First-principles data

HSE06 on r2SCAN+rVV10 geometries gives an isolated slab with 3 metal-atom layers built from bulk ferroelectric Pca21 Hf0.5Zr0.5O2 in the (100) orientation (bulk P_s along c, interleaved Hf and Zr atomic layers, nothing adsorbed, faces named from the direction of P_s as cut) (remark: not checked against measurements) a relative energy of the parent bulk polymorph, referenced to bulk monoclinic P21/c of 66.5 meV per cation.
r2SCAN+rVV10 gives an unsupported (101) nanosheet comprising 5 cationic layers of t-HfO2 (P42/nmc) (orientation given for a 3.6 × 3.6 × 5.2 Å bulk cell, each surface carrying 3 adsorbed NH3 per 45 Å²) (remark: not checked against measurements) a relative energy of the parent bulk polymorph, referenced to bulk monoclinic P21/c of 127.8 meV per cation.
LDA on r2SCAN+rVV10 geometries gives an isolated slab with 5 metal-atom layers built from bulk ferroelectric Pca21 ZrO2 in the (111) orientation (c-axis polarization, per 46 Å² cell: 2 extra F⁻ on the positive side, 2 F in place of O on the negative side) (remark: not checked against measurements) a relative energy of the parent bulk polymorph, referenced to bulk monoclinic P21/c of 40.1 meV per cation and a vacuum level step across the film (positive-polarization side minus negative-polarization side) of 0.01 eV.